ordered PbGe0.25Sn0.75 (space group Cmm2) / r2SCAN+SOC (remark: doubtful: it includes the strain energy of another functional's geometry) / formation energy: 0.15 eV atom⁻¹
LuAlO3 (lutetium aluminum oxide) (space group Imma) / hybrid DFT (HSE06) / computed minimum direct band gap: 6.285 eV
Ti-Ta-Nb-Ru compound TiTaNbRu3 (space group P4mm) / DFT (r2SCAN) / ρ × λ parallel to the c axis: 9.094 10⁻¹⁶ Ω m²
Cd4S2SnTe3 (space group R3m) / DFT (r2SCAN) (remark: without LO-TO splitting) / ω_max(Γ): 255 cm-1
Sc2Ti4C3 (scandium titanium carbide) (space group C2/m) / optPBE-vdW / formation energy: -0.63 eV atom⁻¹
Ta2Nb3VC6 (tantalum niobium vanadium carbide) (space group P3m1) / DFT (PBEsol) / mean atomic volume: 10.6 Å³/atom
Cs2AuCl (space group Fm-3m) / PET-OMat-S (machine-learned potential) / VRH shear modulus G: 6.05 GPa / Young's modulus (Voigt–Reuss–Hill average): 15.47 GPa / elastic stiffness c11: 25.96 GPa / elastic stiffness c12: 4.52 GPa / elastic stiffness c44: 4.04 GPa / Poisson's ratio νH in the Hill approximation: 0.279
Cl3H4NSn (space group R3), under 4.5 GPa / DFT (r2SCAN) / computed bandgap energy: 0.80 eV